DFT results

Task: estimate the DD-RSH-CAM result for Cr in an interstitial position in cubic AsB in F-43m.
Answer: shortest Cr–B bond length, q = +1 2.16 angstrom and shortest Cr–B bond length, q = 0 2.12 angstrom